{"compound": "bare MgO(100)", "system": "surface O atom (bonded to 4 Mg, and to Ti of the adsorbate; 0.5 Å above the adsorbate-free surface's top heavy atom) beside intact adsorbed TiCl4, coverage 0.71 per nm²", "method": "r²SCAN+rVV10", "remark": "a bond of the surface opens", "interatomic distance between bonded O and Mg atoms [Å]": 2.31, "O(surface)-Ti(adsorbate) bond distance [Å]": 1.77}
{"compound": "B3 AlSb", "system": "O_Sb, off-centre O configuration, q = -1, n_def = 1 × 10^20 cm^-3, phonon–electron scattering omitted", "method": "r²SCAN + T-matrix and Boltzmann transport", "remark": "this method missed its lab check on dopants that give free carriers", "phonon thermal conductivity at 300 K with the defect's mass mismatch but unchanged force constants [W/mK]": 32.3}
{"compound": "interstitial H near the interface of Si4O5N2 on Si(001)", "system": "1.3 Å into the Si from interface 1, bonded to 1 Si at charge +1, bonded to 1 Si at charge -1", "method": "DFT-HSE06", "remark": "one site in one model; one charge is only metastable; includes a wider rearrangement of the stack; a lower state of another sort isn't counted; its depth differs with its charge; this method missed its lab check; includes rebonding", "ε_vert(0→+1) − EV(Si) [eV]": 0.49, "reorganization energy in the final charge state, q = 0 → +1 [eV]": 0.77, "ΔQ (+1/0) [amu^½ Å]": 13.5}
{"compound": "amorphous In-Zn oxide (In:Zn = 1:3)", "system": "O atom (bonded to 3 In and 1 Zn; 2.77 Å from the defect) at interstitial H (charge +1; as a hydroxyl; nearest metals Zn at 2.4 Å, Zn at 2.5 Å, Zn at 2.5 Å, Zn at 2.5 Å and In at 2.6 Å)", "method": "DFT-r2SCAN", "remark": "such values missed their lab check; a learned potential made the glass", "¹⁷O quadrupole coupling constant (C_Q) [MHz]": -2.25, "asymmetry ηQ of the quadrupole coupling tensor": 0.38}